Crystal, Space group, Case, Functional, Remark, Result
alpha-Al2O3, "R-3c, No. 167", "zinc on the aluminum site paired with calcium on the aluminum site, charge -1, spin 1/2, about C1 symmetry, nucleus: Al with 6 O at 1.85 to 1.96 Å, 1.91 Å from the atom with the most spin", r2SCAN on HSE06 geometries, the isotropic part lacks core polarization, isotropic ²⁷Al HFCC -11.1 MHz; b(²⁷Al) = (A_∥ − A_iso)/2 1.68 MHz
aqueous acid attack by H3O⁺ on cluster-modeled AlN (Al(OH)2(H2O)-NHAl(OH)2(H2O)) with hydrolytic Al-N bond rupture, -, "3 more waters included explicitly, 1 mol dm⁻³ etchant, proceeds by hydrolysis", DLPNO-CCSD(T)/CBS//B3LYP-D4 plus ωB97M-V/SMD solvation, "this method missed its lab check; includes the metal's uptake of water; the metal may hold too few waters; forms with a further bridge, which can be much lower, were left out", "relative free energy of the product complex (PC) at 25 °C, with the sum of the isolated reactants set to zero -88.1 kJ/mol"
bixbyite In2O3, Ia-3, "Br on O's site, net spin 1 μB at charge +2 and 0 μB at charge +1", r²SCAN, one charge would lose its carrier to a band; such energies were too low in their lab check, vertical emission energy for radiative electron capture at charge state +2 0.95 eV
ZrSi2, "Cmcm, No. 63", "migration of the chlorine interstitial, host Si pushed off its site and replaced by Cl in the relaxed initial state", r2SCAN+rVV10 on rescaled r2SCAN geometries, not checked against measurements; reaching this path from the most stable site may cost more, diffusion barrier along [100] without ZPE correction 1.17 eV; E_m along [100] (incl. r2SCAN ZPE) 1.16 eV